formula & space group & case & theory & remark & result & measured \\
\hline
Ca1 Ge2 O5 & Pbam & germanium-site iron (6-fold site), 1 in 8 & r²SCAN+rVV10 & - & ΔE_sub 1.8 eV & - \\
zinc-blende aluminium arsenide & - & (110) facet, 4.0 Å film & PBEsol+D3(BJ) & - & calculated E_gap 1.9 eV & bulk AlAs (F-43m): band gap = 2.17 eV (298 K) \\
ordered Mg0.25Zn0.75S0.875Se0.125 & P3m1 & sulfur-site tellurium (site 4 of 7), 1 in 21 & r2SCAN & - & cell parameter a 3.903 Å; length of lattice vector c 25.54 Å; mean dopant–neighbour distance over the 4 closest atoms 2.582 Å; change in average atomic volume 1.670 % & - \\
Au1 Cd1 Cs2 O1 & P2_1/m & - & r²SCAN+D3(BJ) & - & DOS near EF (about ±0.2 eV) 0.178 states/eV per atom & - \\
Au1 Ta8 & I4/mmm & (001) facet, 6.8 Å film & PBEsol & - & electron work function 4.1 eV & - \\
Mn7 Zr6 & R-3m & (10-11) facet, 12.5 Å film & HISS & doubtful: it includes the strain energy of another functional's geometry & surface energy γ 2.2 J/m^2 & - \\
Al5 Mn1 & P6_322 & (10-10) facet, 12.4 Å film & LDA & doubtful: it includes the strain energy of another functional's geometry & surface energy γ 1.7 J/m^2 & - \\
Nb3 Te4 & P6_3/m & tellurium-site sulfur (6-fold site), 1 in 16 & WC & doubtful: it includes the strain energy of another functional's geometry & ΔE_sub -1.4 eV & - \\
Co3 Si1 & P6_3/mmc & - & r²SCAN+rVV10 & - & DOS near EF (about ±0.4 eV) 1.043 states/eV per atom & - \\
Rb2Co2NiS4 & Fmmm & (110) surface, 4.9 Å film & HSE12s & - & magnetic moment per atom 0.4 Bohr magnetons per atom & - \\
Ag1 P1 Rb2 S4 & P-1 & neutral rubidium vacancy (7-fold site), 32-atom cell, from the pure elements & PBEsol & - & E_form 3.2 eV & - \\
SrFe2In3 & Cmcm & Ru substituting for Fe, 1 in 8 & r2SCAN & not the ground state & ΔE_sub -0.5 eV & - \\
ordered In0.625Ga0.375As & Pm & neutral antisite gallium on the indium sublattice (site 2 of 5), 32-atom cell, from the pure elements & MACE-MPA-0 (machine-learned potential) & - & E_form -0.1 eV & - \\
CsLi2Br3 & P-4m2 & Te substituting for Br (4-fold site), 1 in 24 & DD-PBE0 & - & calculated gap between the highest occupied and lowest unoccupied levels 3.114 eV; total spin moment ms of the cell 1 μB; maximum local spin moment 0.572 μB & - \\
Ca2 Cu1 P2 Pd1 & P-6m2 & neutral interstitial oxygen atom, 24-atom cell & OFR2 & - & DOS near EF (about ±0.4 eV) 0.222 states/eV per atom & - \\
Cd1 F1 O2 Sb1 & P2_1/m & atomically thin sheet, 1 layer & LDA & - & conduction band minimum below the vacuum level 4.0 eV & - \\